* a-SiO2 terminated by OH at an areal density of 4.1 nm⁻², band of the Si-O stretch of OH bonded to Si (the lower in wavenumber of 2 such; 2 modes per cell) at the reacting site after the step O-H* + Si(nPr)(OMe)3 → O-Si(OMe)3* + C3H8, 1.5 nm² cell: r2SCAN+rVV10 (remark: such values missed their lab check in r2SCAN+rVV10; one small patch, and a learned potential made the glass; the product may have lower forms) intensity-weighted band center in the harmonic approximation 940 cm-1
* H/4H-SiC(0001) (1 ML, Si on-top sites), gain peak (mostly the Si-H stretch of SiH bonded to three C) in the infrared difference spectrum (after less before, reacting groups only, field normal to the surface, 20 cm-1 line width) of the step Si-H* + Hf(NMe2)4 → Si-Hf(NMe2)3* + HNMe2, 1.0 nm² cell: r2SCAN+rVV10 (remark: the product may have lower forms) ν̃_harm 2150 cm-1